Simulation summary

G0W0@ωB97X-D3(BJ)//ωB97X-D3(BJ) gives gaseous SH(NMe2) (name: (dimethylamido)hydridosulfur) a binding energy of occupied level 1 counted down from the HOMO, degenerate levels counted once of 9.4 eV, a binding energy of occupied level 2 counted down from the HOMO, degenerate levels counted once of 9.5 eV, a binding energy of occupied level 3 counted down from the HOMO, degenerate levels counted once of 12.3 eV, a binding energy of occupied level 4 counted down from the HOMO, degenerate levels counted once of 13.5 eV, a binding energy of occupied level 5 counted down from the HOMO, degenerate levels counted once of 14.3 eV and a binding energy of occupied level 6 counted down from the HOMO, degenerate levels counted once of 15.8 eV.